Computed values

TaB2 on InAs(110)
functional: r²SCAN
interface energy: 1.31 J/m²

InAs(001) with a K overlayer
functional: r²SCAN
interface energy: -0.410 J/m²

InAs(001) with a TiN overlayer
functional: r²SCAN
interface energy: 1.71 J/m²

InGaAs₂(110) with a Ni₂Ge overlayer
functional: r²SCAN
interface energy: 0.997 J/m²

Ru on InGaP2(110)
functional: r²SCAN
interface energy: 0.864 J/m²

Ga₂AsSb(110) with an Er overlayer
functional: r²SCAN
interface energy: -3.76 J/m²

Ag/Ir
functional: r²SCAN
interface energy: 1.07 J/m²
work of separation: 2.36 J/m²

CdZnTe₂(110) with a HfB₂ overlayer
functional: r²SCAN
interface energy: 1.96 J/m²